DFT results

| compound | functional | remark | rate per path of hopping on the terrace (400 °C) [s⁻¹] |
|---|---|---|---|
| single Rh adatom at an A step (with a square microfacet) of Au(111) | transition-state theory on RPBE with r2SCAN+rVV10's prefactor | the same calculation in r2SCAN+rVV10 missed its lab check on barriers; the adatom is metastable, as it's lower once it enters or rearranges the surface; only a scale, as the barrier is under 3 kT | 9.4e+10 |